Simulation summary

1. Y$_{4}$N$_{2}$STe$_{2}$ (C2/m), neutral interstitial H atom (H$_{i}$), supercell size: 27 atoms: optPBE-vdW (remark: doubtful) total spin magnetic moment of the cell 0.193 Bohr magnetons, maximum local spin moment 0.022 Bohr magnetons
2. CaZnSbH (R3m), Sn atom occupying a Sb lattice site (Sn$_{Sb}$), substituted fraction x = 1/8: optB88-vdW (remark: doubtful) total spin magnetic moment of the cell 0.398 Bohr magnetons, maximum local spin moment 0.092 Bohr magnetons
3. InGaZnO$_{4}$ (R3m), Pt atom occupying an In lattice site (Pt$_{In}$), substituted fraction x = 1/4: r²SCAN total spin magnetic moment of the cell 0.906 Bohr magnetons, maximum local spin moment 0.538 Bohr magnetons
4. Ga$_{3}$BN$_{3}$P (P3m1), neutral missing Ga atom (v$_{Ga}$) (site 3 of 3), supercell size: 32 atoms: PBEsol+SOC (remark: doubtful: the moment doesn't fit the electron count, so bands are partly filled on this k-mesh) total spin magnetic moment of the cell 2.001 Bohr magnetons, maximum local spin moment 0.393 Bohr magnetons, largest orbital moment magnitude on any atom 0.000 Bohr magnetons
5. V$_{2}$O$_{5}$ (Cc), neutral missing O atom (Va$_{O}$) (site 3 of 5), supercell size: 28 atoms: r²SCAN total spin magnetic moment of the cell 2 Bohr magnetons
6. akimotoite (MgSiO3) (R-3), Nb substituting for Si, 1 in 8: LDA+U total spin magnetic moment of the cell 0.999 Bohr magnetons, maximum local spin moment 0.694 Bohr magnetons
7. Cs2InCl5 (I4mm), neutral Cs vacancy, 32-atom cell: r²SCAN total spin magnetic moment of the cell 0.999 Bohr magnetons, maximum local spin moment 0.053 Bohr magnetons
8. Cd$_{3}$AsCl$_{2}$Br (Pm), S atom occupying a Cl lattice site (S$_{Cl}$) (2-fold site), substituted fraction x = 1/8: HSE (remark: doubtful) total spin magnetic moment of the cell 0.000 Bohr magnetons, maximum local spin moment 0.000 Bohr magnetons
9. Zn$_{2}$SiO$_{4}$-V, Bi atom occupying a Si lattice site (Bi$_{Si}$), substituted fraction x = 1/4: r2SCAN+D3(BJ) total spin magnetic moment of the cell 0.969 Bohr magnetons, maximum local spin moment 0.259 Bohr magnetons
10. Sc2Mn2O7 (Fd-3m), Cd substituting for Sc, 1 in 8: r2SCAN+rVV10 total spin magnetic moment of the cell 23 Bohr magnetons, maximum local spin moment 2.668 Bohr magnetons
11. Ag$_{2}$V$_{4}$O$_{11}$ (P$\bar{1}$), Zr atom occupying a vanadium lattice site (Zr$_{V}$) (site 2 of 2), substituted fraction x = 1/8: GGA-PBEsol (remark: doubtful: it relaxed to a cell whose proportions differ from the given one's by over 8%) total spin magnetic moment of the cell 1 Bohr magnetons, maximum local spin moment 0.330 Bohr magnetons
12. LiOsCl6 (C2/m), neutral Cl-on-Li antisite, 32-atom cell: r2SCAN+rVV10 total spin magnetic moment of the cell 0.000 Bohr magnetons, maximum local spin moment 1.708 Bohr magnetons